Crystal & Case & Method & Remark & Result \\
\hline
gas-phase reaction Hf(CH3O)4 + N2H4 → Hf(NH2NH)(CH3O)3 + CH3OH & - & CCSD(T)//ωB97X-D3(BJ) & the same calculation in ωB97M-V missed its lab check on transition metals' reaction enthalpies & reaction enthalpy ΔHr (298 K) 39.9 kJ/mol \\
the gas-phase ligand exchange Ti(CH3)Br3 + Al(CH3)3 → Ti(CH3)2Br2 + Al(CH3)2Br & - & PW6B95-D3(BJ)//ωB97X-D3(BJ) & not checked against measurements & reaction enthalpy ΔHr (298 K) 6.5 kJ/mol \\
gas-phase abstraction ScCp2Cl + H → ScCp2 + HCl & - & r2SCAN-D4//ωB97X-D3(BJ) & the same calculation in ωB97M-V missed its lab check on transition metals' reaction enthalpies & reaction enthalpy ΔHr (298 K) 62.1 kJ/mol \\
gas-phase reaction SiCl(CH3)3 + HBr → SiBrCl(CH3)2 + CH4 & - & r2SCAN-D4//ωB97X-D3(BJ) & - & reaction enthalpy ΔHr (298 K) -97.2 kJ/mol \\
gas-phase reaction NbF5 + HBr → NbBrF4 + HF & - & PW6B95-D3(BJ)//ωB97X-D3(BJ) & the same calculation in ωB97M-V missed its lab check on transition metals' reaction enthalpies & reaction enthalpy ΔHr (298 K) 26.7 kJ/mol \\
gas-phase addition W((CH3)3CN)2(N(CH3)2)2 + NH3 → W((CH3)3CNH)((CH3)3CN)(N(CH3)2)2(NH2) & - & ωB97M-V//ωB97X-D3(BJ) & not checked against measurements & reaction enthalpy ΔHr (298 K) -0.7 kJ/mol; ΔG_rxn (100 °C, 1 bar) 68.3 kJ/mol; ΔG_rxn (200 °C, 1 bar) 85.6 kJ/mol; ΔG_rxn (300 °C, 1 bar) 102.5 kJ/mol; ΔG_rxn (400 °C, 1 bar) 118.9 kJ/mol \\
gas-phase oxidative addition Ru(PhEt) + HF → RuH(PhEt)F & PhEt: ethylbenzene & PW6B95-D3(BJ)//ωB97X-D3(BJ) (ωB97X-V for some structures) & the same calculation in ωB97M-V missed its lab check on transition metals' reaction enthalpies & reaction enthalpy ΔHr (298 K) -163.7 kJ/mol \\
the gas-phase reaction CF2C(OH)CHC(CF3)OH → CF2CCHC(CF3)O + H2O & - & ωB97M(2)//PBE0-D3(BJ) & not checked against measurements & heat of reaction, ΔH, at 298 K 115.7 kJ/mol \\